Computed values

## AcCsF4 in No. 123
DFT-r2SCAN results
Pugh's ductility index (B/G): 2.17
longitudinal speed of sound: 3.79 km s⁻¹
shear-wave speed c_s: 2.02 km s⁻¹
average sound velocity: 2.26 km s⁻¹
θ_D: 244 K
κ_min: 0.57 W m⁻¹ K⁻¹

## C22H20Br2N4O6S2 in No. 2
DFT-HSE06 results
calculated minimum direct energy gap: 3.30 eV
calculated E_g^SOC: 3.27 eV

## CaHf4Rh5 in No. 123
DFT-r2SCAN results
reflectance at 450 nm: 33 %
reflectance at 550 nm: 37 %
reflectance at 633 nm: 50 %
reflectance at 650 nm: 51 %

## CuRhTi2 in No. 123
DFT-r2SCAN results
N(E_F): 0.64 per eV per atom

## FeV11 in No. 71
DFT-r2SCAN results
ħω_p: 5.30 eV
Fermi-surface rms average of v_F: 3.42 ×10⁵ m/s
ρ_0λ product: 6.71 ×10⁻¹⁶ Ω m²
lowest Drude plasma frequency: 4.91 eV
ω_p,max: 5.99 eV
resistivity scaling figure of merit ρλ for the best axis: 5.23 ×10⁻¹⁶ Ω m²

## KMgAuSe2 in Cmme
r²SCAN+rVV10 results
VB1–VB2 splitting: 0.00 eV

## ZnBr2 (zinc(II) bromide) in No. 142
DFT-HSE06 results
calculated band gap: 4.52 eV

## Ga(IO3)3 (gallium(III) iodate) in No. 173
DFT-r2SCAN results
V_zz(Ga): 0.142 ×10²¹ V/m²
Ga quadrupolar asymmetry parameter η_Q: 0.00
Ga NQCC (absolute value): 0.587 MHz
highest NQR transition frequency for Ga: 0.293 MHz
V_zz(I): -55.9 ×10²¹ V/m²
I quadrupolar asymmetry parameter η_Q: 0.25

## K2Co(SeO4)2·2H2O in No. 2
r²SCAN+U results
average spin moment per Co atom including induced moments: 3 μB

## B4FeIr2Rh2Y2 in No. 69
DFT-r2SCAN results
volume-normalized absorption cross section of a small nanosphere in water (400–700 nm): 15 μm²/μm³
volume-normalized absorption cross section of a small nanosphere in water (700–1350 nm): 3.9 μm²/μm³

## double perovskite FeLaNaO6W
r²SCAN+U results
W 5d orbital occupancy per atom: 3.0
centroid of the occupied W 5d PDOS (E_VBM = 0): -5.99 eV
O 2p orbital occupancy per atom: 4.9
centroid of the occupied O 2p PDOS (E_VBM = 0): -4.06 eV

## AgPO3 in Pnma
DFT-r2SCAN results
electron effective mass m_e* along the b direction: 0.39 mₑ
electron effective mass along a: 0.77 mₑ
electron effective mass along c: 0.83 mₑ